First-principles data

According to GGA-PBEsol, La2RuAlO6 [P4/mmm] (at 1.5 GPa) has a volume per atom of 11.3 Å³/atom.